DFT results

Within DFT-r2SCAN, a Rh(Mg) center in tetragonal MgF₂ is found to have a nearest-neighbour Rh–F distance, charge state -1 of 2.23 Å and a Rh off-site displacement, q = -1 of 0.00 Å.